formula & symmetry & system & functional & remark & result \\
\hline
bilayer of GaSe-type GaInS2 (S-In-Ga-S from the bottom) on GaSe-type GaInS2 (S-Ga-In-S from the bottom) in AbbA CbbC stacking & - & stacking notation starts at the bottom, capitals mark anions & LDA & not checked against measurements & energy relative to AbbA BaaB stacking 5.83 meV per unit cell; interlayer spacing between the facing atomic planes 2.864 Å; interlayer shear mode of rigid layers 15.2 cm-1; interlayer breathing mode of rigid layers 26.3 cm-1 \\
gaseous W(CO)3(PMe3) & - & name: tricarbonyl(trimethylphosphine)tungsten & ωB97M-V//ωB97X-D3(BJ) & not checked against measurements & adiabatic electron affinity 1.22 eV \\
(CH3)2NNH2* → N(CH3)2* + NH2* on CH2CHCH2/Rh(111) (CH2CHCH2 precoverage = 3.0 nm⁻²) & - & 1.01 nm² of surface per periodic cell & rev-vdW-DF2 & this method missed its lab check on clean surfaces' barriers & activation barrier from the adsorbed reactant 0.46 eV; energy of the transition state less that on the clean surface, both relative to the gas 0.84 eV \\
CH$_3$ adsorbate on RuSi(110) in the CsCl structure, terminated by both Ru and Si, carrying 12.3 preadsorbed F per nm² & - & cell cross-section 0.97 nm^2 & rev-vdW-DF2 & the surface itself rearranges; the layer rearranges into a lower form than its reference; an adsorbed state may be short-lived; the layer has a lower arrangement that the search missed; may include a further rebuilding of the surface & net Bader charge on the adsorbate -0.04 e; work function change on adsorption -0.27 eV; highest harmonic wavenumber of the adsorbate 3115 cm-1 \\
rhombohedral lanthanum aluminium oxide & R$\bar{3}$c & point defect N$_{O}$, atoms exchanged with reservoirs of the pure elements & r²SCAN with HSE06 band edges & not checked against measurements & formation energy with Fermi level in mid gap 4.98 eV; most stable charge with Fermi level in mid gap -1 e \\
indium monoarsenide & F$\bar{4}$3m & brittle cleavage parallel to the (100) crystallographic plane, cleaved with a step, in-plane cell dimensions 6.11 × 6.11 Å & r2SCAN & not checked against measurements; the clean faces are a reconstruction, which may need heat to form; may depend on the slab's thickness & relaxed work of separation (both faces together, for the lowest structure found in r2SCAN) 1.489 J/m² \\
niobium trialuminide & I4/mmm & V_Nb–Cl complex, Cl adjacent to 8 Al, relative to the defect-free crystal and gas-phase Cl$_2$, pure Nb as reservoir for the removed Nb & r²SCAN+rVV10 on rescaled r²SCAN geometries & not checked against measurements & solution energy (without zero-point energy) 3.09 eV; solution energy (with zero-point energy from r2SCAN) 3.11 eV \\
β-ZrF4(-111) & - & ligand transfer F* + AlCl(CH3)2 → CH3* + AlFCl(CH3), which hands CH3 to a top Zr atom (originally bonded to 6 F), 1.80 nm² cell & rev-vdW-DF2//r²SCAN+rVV10 & r2SCAN+rVV10 missed its lab check on barriers; a higher saddle may lie on the way; a lower path may exist; a more strongly bound state lies off this path; the barrier may be largely the molecule's release from another site & overall barrier (largest rise from any state to a later one, desorption included) 1.56 eV \\
O$_2$* dissociation to 2 O* on Ir(211) + 1.6 hfac/nm² & - & 1.82 nm² cell, hfac: hexafluoroacetylacetonate & r²SCAN+rVV10//rev-vdW-DF2 & the same calculation in rev-vdW-DF2 missed its lab check on clean surfaces' barriers; the clean surface's value is doubtful; the clean surface's cell may differ in width & energy of the transition state less that on the clean surface, both relative to the gas -0.26 eV \\
zirconium(IV) carbide & Fm$\bar{3}$m & Co diffusion via vacancies, substitutional on the Zr site, paired with V_Zr & RPBE on r²SCAN geometries & not checked against measurements & solute-vacancy binding energy (positive if they attract) 2.56 eV \\
Si0.5Ge0.5(100), with OH on each dimer's Si and H on its Ge, on alternate sides of the row & - & band of the Si-O stretch of OH bonded to Si (mixed with the bend of OH bonded to Si; motion of the slab's own bonds; one mode per cell) at the reacting site after the step O-H* + Hf(NMe2)4 → O-Hf(NMe2)3* + HNMe2, 1.2 nm² cell & rev-vdW-DF2 & one random arrangement of the alloy; the product may have lower forms & mean length of the stretching bonds 1.680 Å \\
reactant complex (RC) for the abstraction MoO$_2$Br$_2$(g) + GeH$_3$(g) → MoO$_2$Br(g) + GeH$_3$Br(g) & - & multiplicity = 2 & ωB97M-V//ωB97X-D3(BJ) & not checked against measurements & enthalpy at 298 K relative to the separated reactants -7.1 kJ/mol \\
CH3CHCH2 adsorbed on Al-terminated NiAl(100) & - & - & detailed balance with unit sticking on optB88-vdW//rev-vdW-DF2 & the same calculation in rev-vdW-DF2 missed its lab check on binding energies & log10 of the desorption rate constant in s⁻¹ (200 °C) -1.0; log10 of the desorption rate constant in s⁻¹ (300 °C) 2.2; log10 of the desorption rate constant in s⁻¹ (400 °C) 4.4 \\
dissociation of [Cu(C$_{10}$H$_{13}$N$_2$O$_8$)]⁻ into [Cu(C$_{10}$H$_{12}$N$_2$O$_8$)]²⁻ and H⁺ in water & - & ligand, in any protonation state: ethylenediaminetetraacetate & r²SCAN-D4/SMD//B3LYP-D4 with no outer waters and a literature proton hydration energy & the same calculation in ωB97M-V/SMD missed its lab check; the method's mean absolute error on like measurements is 4.0 log units & pKa at 25 °C 4.2 \\
a-GaZnO (Ga:Zn = 2:1) & - & O atom (bonded to 2 Ga and 1 Zn; 2.87 Å from the defect) at interstitial H (charge -1; as a hydroxyl; nearest metals Zn at 2.3 Å, Ga at 2.4 Å, Ga at 2.5 Å, Ga at 2.7 Å and Ga at 2.8 Å) & LAK on r²SCAN geometries & such values missed their lab check; a learned potential made the glass; metals trap two of the electrons; includes a lasting rearrangement of the glass & quadrupole coupling C_Q of ¹⁷O 4.82 MHz \\
3C-carborundum & - & C$_{Si}$–H$_{i}$ center, 3C polytype, charge +1, C3v symmetry, local vibrational mode: the 3rd highest of 4, mostly of atoms other than the defect's H and C, in a phonon gap & r2SCAN & - & share of the mode's kinetic energy (on a C 1.54 Å from the defect's C, the highest in share of 3 such) 0.29; share of the mode's kinetic energy (on a C 1.54 Å from the defect's C, the 2nd highest in share of 3 such) 0.29; share of the mode's kinetic energy (on a C 1.54 Å from the defect's C, the 3rd highest in share of 3 such) 0.28 \\